According to r²SCAN+rVV10, the Wulff shape of polar orthorhombic (Pca21) HfO2 (polar axis c, bare, built from the faces (001), (010), (011), (100), (101), (110), (111)) (remark: not checked against measurements) has an area share of the (101) faces of 0.0 %.